* RbLiHgTe<sub>2</sub> (space group I-4m2): GGA-PBEsol ΔE<sub>f</sub> -0.8 eV per atom
* BaSrCuGa (space group R3m): r²SCAN ΔE<sub>f</sub> -0.3 eV per atom
* PbSi<sub>7</sub>C<sub>8</sub> (space group P-4m2): r2SCAN+rVV10 ΔE<sub>f</sub> -0.1 eV per atom
* HfZrB<sub>4</sub> (space group Immm): optB86b-vdW ΔE<sub>f</sub> -1.1 eV per atom